{"compound": "4H-SiC", "space_group": "P6₃mc, no. 186", "system": "substitutional Bi impurity at the Si site (Bi_Si), 4H phase, defect on the Si h site, charge state +1, without free-carrier scattering, orientationally averaged", "method": "HSE06 (partly with r2SCAN force constants) + T-matrix and Boltzmann transport", "remark": "the same calculation in r2SCAN missed its lab check on dopants that give free carriers; the defect's scattering is probably a little low; rough, as it's largely extrapolated to long waves; from a small supercell, whose images affect the defect strongly", "lattice thermal conductivity at 300 K (1e21 defects/cm³) [W/(m K)]": 38.2}